{"formula": "Ca3Ce2ThP6", "sg": "C2/m", "xc": "hybrid DFT (HSE06)", "calculated bandgap [eV]": 1.1}